Computed values

otherwise H-terminated Si(001)-2×1, band of the scissor of SiH2 bonded to C and Cl (one mode per cell) at the reacting site after the step SiH2Cl2(g) → SiH2Cl* + Cl* (at the two atoms of one dimer (bare Si and bare C)), slab model with a cell area of 2.4 nm² / r²SCAN+rVV10 (remark: not checked against measurements; the product may have lower forms) / infrared intensity per cell for polarization perpendicular to the surface 3.9 km/mol
hydroxylated α-Al2O3(0001) (15.3 bridging OH/nm²), band of the antisymmetric C-H stretch of CH2 bonded to two C (mixed with the antisymmetric C-H stretch of CH2 bonded to C and Si; antisymmetric C-H stretch of CH3 bonded to C; one mode per cell) at the reacting site after the step O-H* + Si(nPr)Cl3 → O-Si(nPr)Cl2* + HCl, slab model with a cell area of 1.4 nm² / r²SCAN+rVV10 (remark: not checked against measurements; the product may have lower forms) / infrared intensity per cell for polarization perpendicular to the surface 13 km/mol
clean (110) surface of molybdenum, band of the Al-C stretch of CH3 bonded to Al (mixed with the rock of CH3 bonded to Al; one mode per cell) at the reacting site after the step AlMe2(OiPr) → AlMe(OiPr)* + Me*, slab model with a cell area of 1.1 nm² / DFT (PBEsol) (remark: not checked against measurements; the product may have lower forms) / infrared intensity per cell for polarization perpendicular to the surface 5.8 km/mol
α-cristobalite SiO2(101) with 4.9 single silanols per nm², band of the Si-O stretch of OH bonded to Si (mixed with the bend of OH bonded to Si; motion of the slab's own bonds; 8 modes per cell) at the reacting site before the step O-H* + HfBr4 → O-HfBr3* + HBr, 1.6 nm² cell / DFT (PBEsol) (remark: not checked against measurements) / infrared intensity per cell for polarization perpendicular to the surface 510 km/mol
(0001)-oriented β-Si3N4 with 6.0 NH2 and 6.0 NH surface species per nm², band of the bend of NH bonded to two Si (the 3rd highest in wavenumber of 3 such; one mode per cell) at the reacting site after the step N-H* + SiMe3Cl → N-SiMe2Cl* + CH4, slab model with a cell area of 1.5 nm² / HSE06-D3(BJ) (remark: not checked against measurements; the product may have lower forms) / infrared intensity per cell for polarization perpendicular to the surface 0.0 km/mol
clean (110) surface of tungsten, band of the symmetric C-H stretch of CH2 bonded to C and Ru (2 modes per cell) at the reacting site after the step Ru(dmbd)(CO)3 → Ru(dmbd)(CO)2* + CO* (dmbd = 2,3-dimethylbutadiene), slab model with a cell area of 1.1 nm² / r²SCAN+rVV10 (remark: not checked against measurements; the product may have lower forms) / infrared intensity per cell for polarization perpendicular to the surface 7.0 km/mol
clean (0001) surface of ruthenium, band of the antisymmetric W-F stretch of F bonded to Ru and W (the lower in wavenumber of 2 such; one mode per cell) at the reacting site after the step WF6 → WF5* + F*, slab model with a cell area of 1.0 nm² / DFT (PBEsol) (remark: not checked against measurements; the product may have lower forms) / infrared intensity per cell for polarization perpendicular to the surface 0.1 km/mol
a-InGaZnO4 surface at a coverage of 6.9 OH/nm², band of the bend of OH bonded to two Zn (the lower in wavenumber of 2 such; one mode per cell) at the reacting site after the step O-H* + O-SiH2(NEt2)* → (O)2SiH2* + HNEt2 (earlier: SiH2(NEt2)2 binds at O-H and loses NEt2 as HNEt2), slab model with a cell area of 1.2 nm² / r²SCAN+rVV10 (remark: not checked against measurements; one small patch, and a learned potential made the glass; the product may have lower forms) / infrared intensity per cell for polarization perpendicular to the surface 0.4 km/mol